compound; symmetry; case; functional; remark; Fermi-contact hyperfine coupling a for silicon-29 [MHz]; A_dip(²⁹Si) (A∥ = A_iso + 2A_dip) [MHz]
silicon; -; substitutional Ta atom, charge -1, spin 1, about Td symmetry, nucleus: Si with 4 Si at 2.36 Å, 8.05 Å from the atom with the most spin, mean of 24 alike; DD-PBE0 on HSE06 geometries; the isotropic part lacks core polarization; -1.08; -0.05
4H-silicon carbide; -; substitutional B on the C site, 4H polytype, charge 0, spin 1/2, on the quasi-cubic site of C, about C1 symmetry, nucleus: Si with 3 C at 1.89 to 1.90 Å and 1 B at 1.92 Å, 1.92 Å from the atom with the most spin, mean of 2 alike; HSE; the isotropic part lacks core polarization; 20.8; 0.36
β-Si3N4; P63/m; interstitial Ta, charge 0, spin 1/2, about S6 symmetry, nucleus: Si with 4 N at 1.74 to 1.76 Å, 2.76 Å from the atom with the most spin, mean of 6 alike; HSE; the isotropic part lacks core polarization; 3.63; 0.51